{"compound": "a free-standing (112) film of 7 cation layers cut from tetragonal (P42/nmc) HfO2", "system": "indexed on a 3.6 × 3.6 × 5.2 Å cell, bare", "method": "r2SCAN+rVV10", "remark": "not checked against measurements; the film left that phase as it relaxed, and what it became depends on the search", "mean bond length in cation layer 1 (counted from the face with the higher vacuum level) [Å]": 2.064, "mean bond length in cation layer 2 (counted from the face with the higher vacuum level) [Å]": 2.084, "mean bond length in cation layer 3 (counted from the face with the higher vacuum level) [Å]": 2.126, "mean bond length in cation layer 4 (counted from the face with the higher vacuum level) [Å]": 2.121, "mean bond length in cation layer 5 (counted from the face with the higher vacuum level) [Å]": 2.121, "mean bond length in cation layer 6 (counted from the face with the higher vacuum level) [Å]": 2.081}
{"compound": "unsupported 5-cation-layer (111) slab cleaved from ferroelectric o-ZrO2 (Pca21)", "system": "polarization along c, 1 F⁻ adsorbed on the positive surface and 1 O replaced by F on the negative surface per 46 Å² cell", "method": "r2SCAN+rVV10", "remark": "not checked against measurements", "mean bond length in cation layer 1 (counted from the polarization's positive face) [Å]": 2.131, "mean bond length in cation layer 2 (counted from the polarization's positive face) [Å]": 2.147, "mean bond length in cation layer 3 (counted from the polarization's positive face) [Å]": 2.148, "mean bond length in cation layer 4 (counted from the polarization's positive face) [Å]": 2.147, "mean bond length in cation layer 5 (counted from the polarization's positive face) [Å]": 2.120}
{"compound": "free-standing (100) slab of tetragonal (P42/nmc) Hf0.5Zr0.5O2 with 8 cation layers", "system": "3 H2O adsorbed on each side of the slab per 37 Å² cell, Hf and Zr on alternating planes, indexed to a 3.6 × 3.6 × 5.2 Å bulk cell", "method": "r2SCAN+rVV10", "remark": "not checked against measurements; it may have no barrier to the lower form; only metastable", "mean bond length in cation layer 1 (counted from the surface, mean of both faces) [Å]": 2.114, "mean bond length in cation layer 2 (counted from the surface, mean of both faces) [Å]": 2.163, "mean bond length in cation layer 3 (counted from the surface, mean of both faces) [Å]": 2.147, "mean bond length in cation layer 4 (counted from the surface, mean of both faces) [Å]": 2.154}